Simulation summary

When the perovskite compound LaAlO3 (pseudomorphic (001) layer, equibiaxial strain -1%, crystal symmetry I4/mcm) is calculated with r2SCAN+rVV10 (remark: not checked against measurements), the average bond length dav of La is 2.640 Å, the min. La bond length is 2.547 Å, the effective coordination number of La is 11.4, the max. La displacement from ideal site is 0.00 Å, the average bond length dav of Al is 1.890 Å and the min. Al bond length is 1.881 Å.